Computed values

With DFT-LDA, we obtain for Mg-doped SrZrO3 perovskite (1 Mg replacing Sr per 8 f.u.) (stress-free, space group Pm, pseudocubic axes a ≤ b ≤ c, single domain at 0 K and fixed strain) (remark: not checked against measurements) a secant permittivity along b between ±1 MV/cm of 30.5, a ΔP_b from 0 to 1 MV/cm (E ∥ b) of 2.61 μC cm⁻² and a stored energy density ∫E dP from 0 to 1 MV/cm along b of 1.31 J/cm³.
Calculations on the removal of one surface atom as W(g) on N adsorbed on clean W(110), coverage 3.5 nm⁻² (0.85 nm² cell) with rev-vdW-DF2//r2SCAN+rVV10 (remark: not checked against measurements; an upper bound) yield an energy of removal at the most favourable site found, using surface ligands where any are needed of 9.75 eV.
With r2SCAN meta-GGA, we obtain for diffusion of the interstitial C along the coincidence interface of RuAl(110) with O-terminated α-quartz SiO2(0001) (matched at 10:6 surface cells, rotated by 0°, SiO2 strained by 1.1% and -1%) (remark: this method missed its lab check; an idealized interface; some host atoms leave their sites in the lowest form; the host has moments that may be an artifact; not relaxed in its magnetic state; the interface was relaxed in a higher electronic state) a migration barrier E_m, [001] direction of 2.08 eV, a migration barrier E_m, [1-10] direction of 1.58 eV, an excess migration barrier over bulk for the easiest direction of -0.14 eV and a migration barrier in the easiest direction minus the bulk's, plus the segregation energy of -0.94 eV.
With r2SCAN+rVV10, we obtain for a single W adatom on N-covered Cu(111) (θ_N = 0.25 ML) (remark: this method missed its lab check on metal adatoms; the added element's arrangement is assumed; one such structure, met by chance) an adsorption energy vs. the gas-phase atom in the incorporated or restructured geometry of -10.761 eV.